Calculated properties

formula; space group; case; method; result; experiment
zinc blende cadmium monosulfide; F-43m, No. 216; temperature: 300; Boltzmann equation in r2SCAN+rVV10; "average lattice thermal conductivity at 300 K from the Boltzmann transport equation with r2SCAN 12.69 W m⁻¹ K⁻¹; worst-direction phonon thermal conductivity k_ph at 300 K (Boltzmann transport, r2SCAN) 12.69 W m⁻¹ K⁻¹; ratio of largest to smallest principal lattice thermal conductivity at 300 K from the phonon Boltzmann equation at the r²SCAN level 1.00; ⟨Γ/ω⟩ (phonon BTE, r2SCAN, 300 K) 0.90 %; proportion of κ_L due to wave-like phonon tunnelling at 300 K (Boltzmann equation, r2SCAN) 1.00 %"; CdS (phase not stated): thermal conductivity 0.16 W/(cm K) (300 K, lattice part)
antiperovskite AlLa3N; Pm-3m, No. 221; -; r2SCAN+rVV10; net magnetization 0.00 μB per atom; -